LAK + Landauer transport gives Si solutes at the symmetric Σ7 (21-30)[0001] tilt boundary in hcp Ru (substituted for Ru, areal solute concentration 3.28 atoms/nm²) (remark: the same calculation in r2SCAN missed its lab check on pure metals' clean boundaries; the solute changed the boundary's structure; may not be converged) a specific resistance added to the clean boundary's of 0.239 fΩ m², a specific resistance of 0.817 fΩ m², a mean electron reflection probability of 54.5 % and a Landauer conductance per area of 0.6668 ×10¹⁵ S/m².
r2SCAN + Landauer transport predicts that O at the Σ11 STGB (boundary plane (113), tilt axis [1-10]) in fcc Cu (interstitial dopant, areal concentration 3.14×10¹⁸ m⁻²) (remark: this method missed its lab check on pure metals' clean boundaries; may not be converged) has a specific resistance added to the clean boundary's of 0.298 fΩ m², a specific resistance of 0.363 fΩ m², a mean electron reflection probability of 29.2 % and a Landauer conductance per area of 0.8025 ×10¹⁵ S/m².
LAK + Landauer transport predicts that B solute at the Ir Σ5(210)[001] STGB (fcc) (interstitial dopant, areal concentration 6.05×10¹⁸ m⁻²) (remark: the same calculation in r2SCAN missed its lab check on pure metals' clean boundaries; the solute changed the boundary's structure; may not be converged) has a specific resistance added to the clean boundary's of 0.529 fΩ m², a specific resistance of 1.01 fΩ m², a mean electron reflection probability of 67.2 % and a Landauer conductance per area of 0.6631 ×10¹⁵ S/m².
PBEsol + Landauer transport gives interstitial C at the asymmetric 40.5° grain boundary (5 -14 3)/(-5 -13 6) (Σ23) in bcc Mo (site ranked 43 of 82 from the most stable by a learned potential, 0.66 solute atoms per nm²) (remark: the same calculation in r2SCAN missed its lab check on pure metals' clean boundaries) a specific resistance added to the clean boundary's of 0.033 fΩ m², a specific resistance of 0.924 fΩ m², a mean electron reflection probability (incident from the (5 -14 3) grain) of 54.0 %, a mean electron reflection probability (incident from the (-5 -13 6) grain) of 53.5 % and a Landauer conductance per area of 0.5812 ×10¹⁵ S/m².
PBEsol + Landauer transport gives O_i at the asymmetric Σ17 61.9° (1 -5 5)/(-7 -1 1) GB in fluorite CoSi2 (rank 1 among 77 sites, lowest MLIP energy first, solute density 0.99 nm⁻²) (remark: the same calculation in r2SCAN missed its lab check on pure metals' clean boundaries; may depend on the cell's size; may not be converged) a specific resistance added to the clean boundary's of 0.060 fΩ m², a specific resistance of 2.92 fΩ m², a mean electron reflection probability (incident from the (1 -5 5) grain) of 70.2 %, a mean electron reflection probability (incident from the (-7 -1 1) grain) of 70.0 % and a Landauer conductance per area of 0.2400 ×10¹⁵ S/m².
PBEsol + Landauer transport gives the H-decorated Σ3(112)/[1-10] STGB in fcc-Rh (interstitial dopant, areal concentration 5.65×10¹⁸ m⁻²) (remark: the same calculation in r2SCAN missed its lab check on pure metals' clean boundaries; may not be converged) a specific resistance added to the clean boundary's of -0.017 fΩ m², a specific resistance of 0.369 fΩ m², a mean electron reflection probability of 45.8 % and a Landauer conductance per area of 1.243 ×10¹⁵ S/m².
LAK + Landauer transport gives P substituting for Al at the Σ3 (112)[1-10] symmetric tilt grain boundary in CsCl-type NiAl (1.24 solute atoms per nm²) (remark: the same calculation in r2SCAN missed its lab check on pure metals' clean boundaries; may not be converged) a specific resistance added to the clean boundary's of 0.072 fΩ m², a specific resistance of 0.378 fΩ m², a mean electron reflection probability of 28.3 % and a Landauer conductance per area of 0.7497 ×10¹⁵ S/m².
r2SCAN + Landauer transport predicts that Cl substituting for Cu at the (101)[010] symmetric tilt grain boundary in θ-CuAl2 (boundary loaded with 1.08 solute atoms per nm²) (remark: this method missed its lab check on pure metals' clean boundaries; a lower structure of the clean boundary exists) has a specific resistance added to the clean boundary's of 0.198 fΩ m², a specific resistance of 0.868 fΩ m², a mean electron reflection probability of 45.9 % and a Landauer conductance per area of 0.5286 ×10¹⁵ S/m².
r2SCAN + Landauer transport predicts that interstitial F at the Σ3 (111)[1-10] symmetric tilt grain boundary in CsCl-type RuAl (boundary loaded with 3.24 solute atoms per nm²) (remark: this method missed its lab check on pure metals' clean boundaries; may not be converged) has a specific resistance added to the clean boundary's of -0.18 fΩ m², a specific resistance of 1.33 fΩ m², a mean electron reflection probability of 64.8 % and a Landauer conductance per area of 0.4886 ×10¹⁵ S/m².
r2SCAN + Landauer transport predicts that cobalt substituted for silicon at the (110) twin boundary in MnP-structured NiSi (boundary loaded with 2.94 solute atoms per nm²) (remark: this method missed its lab check on pure metals' clean boundaries; what a magnetic solute adds depends strongly on the functional; may not be converged) has a specific resistance added to the clean boundary's of 0.46 fΩ m², a specific resistance of 1.63 fΩ m², a mean electron reflection probability of 49.7 % and a Landauer conductance per area of 0.3043 ×10¹⁵ S/m².